[PBE0-D3(BJ)//ωB97X-D3(BJ)] gas-phase dissociative ionization e⁻ + ReMe4 → ReMe3⁺ + CH3 + 2 e⁻ (remark: not checked against measurements): thermochemical threshold energy at 0 K = 9.08 eV
[r2SCAN+rVV10//rev-vdW-DF2] AlCl₂F* → AlCl₂* + F* on the Al-terminated Al₃Ta(110) surface (remark: this method puts whole depositions too far uphill): reaction energy (each species adsorbed separately) = 0.84 eV
[r2SCAN ΔSCF] hexagonal La2O3 (space group P-3m1), interstitial H, charge +1, atom: O with 1 H at 0.98 Å and 6 La at 2.72 to 3.00 Å, 1.0 Å from the defect (remark: such values missed their lab check): core-level O 1s binding-energy shift (relative to the same site in the perfect crystal) = 2.95 eV, core-level O 1s binding-energy shift (relative to the mean over O's sites in the perfect crystal) = 2.69 eV, initial-state part of the O 1s shift (relative to the same site in the perfect crystal) = 1.93 eV, final-state (screening) part of the O 1s shift (relative to the same site in the perfect crystal) = 1.02 eV
[DFT-HSE06] (401) twin grain boundary of β-Ga₂O₃ (remark: from thin grains and few k-points, so it can be tenths of an eV off; the two grains' band edges are offset, which narrows the gap): calculated band gap = 3.62 eV, highest occupied level relative to the bulk valence band maximum = 0.22 eV, lowest empty level relative to the bulk conduction band minimum = -0.25 eV
[harmonic transition-state theory on RPBE//rev-vdW-DF2] surface step CCCHCHCHCC* + O* → CCCHCCHCC* + OH* on the (10-15) face of ruthenium: log10 of the forward rate constant in s⁻¹ (200 °C, per site at unit coverages) = -7.1, log10 of the forward rate constant in s⁻¹ (300 °C, per site at unit coverages) = -3.5, log10 of the forward rate constant in s⁻¹ (400 °C, per site at unit coverages) = -0.9, log10 of the backward rate constant in s⁻¹ (300 °C, per site at unit coverages) = 1.1
[r2SCAN+rVV10] HfO₂(001) (monoclinic, hydroxylated, 7.6 bridging OH/nm²), band of the bend of OH bonded to two Hf (the 3rd highest in wavenumber of 3 such; 2 modes per cell) at the reacting site before the step O-H* + SiMe3(NMe2) → O-SiMe3* + HNMe2, simulation cell of 1.1 nm² (remark: such values missed their lab check in r2SCAN+rVV10; less sure, as it couples to atoms that were held): harmonic wavenumber (intensity-weighted mean) = 627 cm-1
[r2SCAN+rVV10] hexafluorobutadiene adsorbed on hydroxylated wurtzite ZnO(10-10), with 3.0 terminal OH, 3.0 bridging OH and 3.0 H2O per nm², coverage 0.75 per nm², reacted: C4HOF6 (with OH from the surface, on Zn) (remark: not checked against measurements; other products may be lower): reactive adsorption energy from the gas (negative if exothermic) = -1.30 eV
[ωB97M-V//ωB97X-D3(BJ)] gaseous BF3(NHMe2), name: (dimethylamine)trifluoroboron: change in the cation's energy on relaxing from the neutral's geometry (the cation is in loosely held pieces) = -2.77 eV
[PBEsol on r2SCAN+rVV10 geometries] polar o-phase (Pca21) HfO₂ (001) film with 6 layers of metal ions and vacuum on both sides, polar axis ∥ c, per 1×2 cell of 52 Å²: 2 OH⁻ on the positive face, 2 H⁺ on the negative face, 1 Ca-for-Hf substitutions, 1 O vacancy, with Ca in the surface cation layer at the positive end of the polarization (remark: not checked against measurements; sensitive to the arrangement of H): change on doping in the vacuum-level step (polarization's positive face minus polarization's negative face) = 0.76 eV
[r2SCAN on r2SCAN+rVV10 geometries] Mo(110), with half a layer of O in threefold hollows (2×1), surface Mo atom (bonded to 2 O and 10 Mo, and to N of the adsorbate; 1.0 Å below the adsorbate-free surface's top heavy atom) beside intact adsorbed SiMe2(NMe2)2, coverage 0.89 per nm²: Bader charge of Mo (ground state) = 0.72 e, Bader charge of Mo (with the core hole, counting its charge) = 0.26 e
[PBE0-D3(BJ) on r2SCAN+rVV10 geometries] non-crystalline SiO₂ with 1 mol of OH per 6 mol of Si (simulation cell Si₃₆O₇₅H₆), reaction Si-OH + HF → Si-F + H2O of one molecule with one Si-OH bond, single site chosen for low TS energy, bond length: 1.62 Å, attacked Si coordination: 4 O, leaving O coordination: 1 H + 1 Si, bond angle at that O: 122° (remark: the glass is a bond-switching model; the highest of 2 saddles): calculated gap of the cell at Γ (at the transition state) = 8.24 eV
[r2SCAN on r2SCAN+rVV10 geometries] bare Si(100), with buckled dimers (p(2×2)), N atom (bonded to 2 H and C, and to Si of the surface) of intact adsorbed aniline, coverage 0.85 per nm²: Bader charge of N (ground state) = -1.35 e, Bader charge of N (with the core hole, counting its charge) = -1.28 e, adsorbate's gain of Bader electrons with the core hole (which overstates the charge transfer) = 0.28
[ωB97M-V//ωB97X-D3(BJ)] the gas-phase dissociative electron attachment e⁻ + GaH(NH2)2 → GaH(NH2) + NH2⁻ (remark: not checked against measurements): thermochemical threshold energy at 0 K = 3.20 eV
[r2SCAN+rVV10//rev-vdW-DF2] reaction Rh(CH2CHCH2)3* + O* → Rh(CH2CHCH2)2* + CH2CHCH2O* on Rh(111) precovered with 5.7 CO per nm², A = 1.57 nm² (remark: the same calculation in rev-vdW-DF2 missed its lab check on clean surfaces' barriers; the barrier may be too low, as DFT didn't follow the whole path; DFT didn't follow the whole path; the slab's lower magnetic state isn't used): activation barrier from the separately adsorbed reactants = 1.69 eV, reverse activation barrier from the separately adsorbed products = 3.33 eV
[RPBE] P/Co(0001) (single adatom): distance to the nearest Co atom (at its lowest site) = 2.19 Å, height above the clean surface's outermost atom (at its lowest site) = 1.62 Å, Bader charge (at its lowest site) = -0.29 e, magnitude of its Hirshfeld spin moment (at its lowest site) = 0.09 μB, energy in the hcp hollow less that in the fcc hollow = -0.063 eV
[harmonic transition-state theory on optB88-vdW//rev-vdW-DF2] CH₃CH₂CH₃(ads) → CH₃CHCH₃(ads) + H(ads) on tetragonal MoSi₂(110) (Mo/Si termination) (remark: the same calculation in rev-vdW-DF2 missed its lab check on barriers): log10 of the forward rate constant in s⁻¹ (200 °C) = 2.0, log10 of the forward rate constant in s⁻¹ (300 °C) = 3.7, log10 of the forward rate constant in s⁻¹ (400 °C) = 4.9, log10 of the backward rate constant in s⁻¹ (300 °C, per site at unit coverages) = 7.2, log10 of the reaction probability per collision from the gas (300 °C) = -7.1
[transition-state theory on optB88-vdW//r2SCAN+rVV10] OH-terminated amorphous SiO₂ (4.1 OH nm⁻²), reaction O-H* + Ru(cymene)(chd) → O-Ru(chd)(cymene·H)* (Ru(cymene)(chd) = (1,3-cyclohexadiene)(p-cymene)ruthenium) at a full inhibitor layer of (dimethylamino)trimethylsilane (bound by SiMe3(NMe2) + H* → SiC3H9* + C2H7N; 2.8 per nm²), less one molecule per cell,, at a gas pressure of 10 Pa, in a 1.45 nm² simulation cell (remark: not checked against measurements; one patch of a glass that a learned potential made; the slab has a lower form; with estimated vibrations): log10 of the rate constant of the reaction from the adsorbed state in s⁻¹ (250 °C) = -8.8
[PBEsol (partly with r2SCAN force constants) + T-matrix and Boltzmann transport] gallium phosphide, substitutional Si impurity at the Ga site (Si_Ga), q = +1, defect density 1×10²⁰ cm⁻³, without phonon-carrier scattering (remark: the same calculation in r2SCAN missed its lab check on dopants that give free carriers; the defect's scattering is probably a little low): lattice thermal conductivity at 200 K = 99.0 W/(m K), lattice thermal conductivity at 400 K = 49.0 W/(m K), lattice thermal conductivity at 600 K = 31.4 W/(m K)
[r2SCAN-D4//PBE0-D3(BJ)] the gas-phase reaction Si(NMe2)3(OiPr) → Si(NMe2)3(OH) + propene (remark: not checked against measurements): reaction enthalpy at 298 K = 68.6 kJ/mol
[ωB97M-V//ωB97X-D3(BJ)] gas-phase dissociation SiMe2(OtBu)⁻ → SiMe2⁻ + OtBu (remark: not checked against measurements): dissociation energy at 0 K = 4.39 eV
[ωB97M-V//r2SCAN+rVV10] otherwise H-covered 4H-SiC(11-20), reaction BH2* → BH* + H* (decomposition of an adsorbed fragment; the group's H moves to a surface C atom that is bonded to its site) at two bonded surface atoms (Si-BH2 and bare C), 1.07 nm² cell (remark: r2SCAN+rVV10 missed its lab check on barriers; other bonds change too; the surface rearranged as it relaxed): activation barrier (from the start of the path) = 2.07 eV, reverse barrier = 1.17 eV
[r2SCAN+rVV10] one Au atom on a free-standing pristine MoSe₂ monolayer with the trigonal prismatic 1H structure, at the energy maximum along the penetration reaction coordinate: distance from the sheet's mid-plane = 0.00 Å, Bader charge of Au = -0.23 e, Hirshfeld moment of Au = 0.04 μB, net spin moment = 1 μB, shortest Au-Se distance = 2.50 Å, shortest Au-Mo distance = 2.56 Å
[rev-vdW-DF2//r2SCAN+rVV10] GaAs(110), with one OH on each top Ga and one H on each top As, etch step *Ga + *OH + HBr(g) → *Ga-Br + H2O(g) (HBr turning OH into H2O), cell area 1.35 nm² (remark: not checked against measurements; a higher saddle may lie on the way; the saddle covers only a later part of the step; the saddle covers only part of the step; the surface is metastable, as it has a lower form): reverse barrier (from the adsorbed products) = 0.51 eV
[r2SCAN+rVV10] ZrCl4 adsorbed on bare Si0.5Ge0.5(100), with buckled dimers (p(2×2)), coverage 0.82 per nm², intact (remark: one random arrangement of the alloy): net Bader charge on the adsorbate = -0.38 e, vacuum level shift on adsorption = 0.35 eV
[optB86b-vdW] WSSe/WSe₂ heterobilayer with AbA BaB stacking (WSSe on top, Se-W-S from bottom to top), site letters run upward, cations lowercase and anions uppercase, layers constrained to equal in-plane lattice constants (remark: not checked against measurements; sensitive to the choice of valence shells): interlayer spacing between the facing atomic planes = 3.200 Å
[PBEsol + Boltzmann transport with a constant mean free path] Lu₃Cu₄Ge₄ (space group Immm), r2SCAN-relaxed structure, a < b < c (remark: not checked against measurements): transverse orbital magnetoresistance Δρ/ρ (averaged over three axes, with field times mean free path at 100 T nm) = 1.6 %, transverse orbital magnetoresistance Δρ/ρ (averaged over three axes, with field times mean free path at 1000 T nm) = 40 %, longitudinal orbital magnetoresistance Δρ/ρ (averaged over three axes, with field times mean free path at 100 T nm) = 0.57 %, longitudinal orbital magnetoresistance Δρ/ρ (averaged over three axes, with field times mean free path at 1000 T nm) = 8.7 %
[DD-PBE0] F on O's site in amorphous In-Ga-Zn oxide (In:Ga:Zn = 3:1:2), at an O site originally bonded to Zn at 1.98 Å, Ga at 2.01 Å, In at 2.08 Å, In at 2.18 Å, Fermi level at the conduction band minimum, against ½F2 and ½O2 (remark: a learned potential made the glass; not checked against measurements; one site in one model; may include the glass's own relaxation): formation energy (charge +1) = -0.37 eV, formation energy (charge -1) = -0.02 eV
[ωB97M-V/SMD//B3LYP-D4 with no outer waters and a literature proton hydration energy] the aqueous half-reaction [Sb(OH)4(H2O)2]⁺ + 2 e⁻ ⇌ [Sb(OH)4]⁻ + 2 H2O (remark: this method missed its lab check; the method's mean absolute error on like measurements is 0.49 V): standard reduction potential vs SHE = 0.56 V
[r2SCAN-D4//ωB97X-D3(BJ)] gas-phase proton-transfer reaction SiCl(CH₃)₃ + HCl → SiCl₂(CH₃)₂ + CH₄ (remark: the same calculation in ωB97M-V missed its lab check on activation energies): activation enthalpy at 298 K (from separated reactants, singlet path) = 134.5 kJ/mol
[RPBE//r2SCAN+rVV10] LaCl₃(10-10) surface, reaction La(hfac)3* → La vacancy + La(hfac)3(g) at a top La atom (originally bonded to 8 Cl), cell area 1.96 nm² (remark: not checked against measurements; a state may be metastable): desorption energy of the etch product = -1.02 eV
[HSE06 ΔSCF on r2SCAN+rVV10 geometries] clean MgO(100), surface Mg atom (bonded to 5 O, and to N of the adsorbate; 0.2 Å above the adsorbate-free surface's top heavy atom; one of 3 alike) beside intact adsorbed Ti(NMe2)4, θ = 0.71 nm⁻² (remark: its lab check passed, but had no case like this; its calibration, in a metal, may not carry over): core-level Mg 2p3/2 binding energy (from the vacuum level of the adsorbate-free surface, calibrated to one measured line) = 53.57 eV
[DFT-HSE06] H-occupied O vacancy in amorphous Ga-Zn oxide with Ga:Zn = 1:5, average over sites (remark: a learned potential made the glass; not checked against measurements; leaves out levels buried in the valence band, so may be too shallow; some of its traps are shallow in r2SCAN, and may ionise in a larger cell): filled Kohn-Sham defect level relative to the conduction band minimum (charge -1) = -0.98 eV